{"formula": "trigonal B3P2As", "sg": "P3m1, trigonal", "case": "neutral V_As, 24-atom supercell", "xc": "PBEsol+D3(BJ)", "remark": "doubtful: the moment doesn't fit the electron count, so bands are partly filled on this k-mesh", "net spin moment of the cell [μB]": 0.625, "largest spin moment on one atom [μB]": 0.137}
{"formula": "hexagonal SrCo2Zn3", "sg": "P6/mmm, hexagonal", "case": "neutral V_Co, 36-atom supercell", "xc": "r2SCAN", "remark": "doubtful: the moment doesn't fit the electron count, so bands are partly filled on this k-mesh", "net spin moment of the cell [μB]": 2.295, "largest spin moment on one atom [μB]": 1.750}
{"formula": "triclinic InGaAlP3", "sg": "P1, triclinic", "case": "neutral P_i, 24-atom supercell", "xc": "TASK", "remark": "doubtful: the moment doesn't fit the electron count, so bands are partly filled on this k-mesh", "net spin moment of the cell [μB]": 0.806, "largest spin moment on one atom [μB]": 0.130}
{"formula": "cubic IrAsTe", "sg": "P2_13, cubic", "case": "O_As, sublattice concentration 1/8", "xc": "r2SCAN", "remark": "doubtful: the moment doesn't fit the electron count, so bands are partly filled on this k-mesh", "net spin moment of the cell [μB]": 0.778, "largest spin moment on one atom [μB]": 0.168}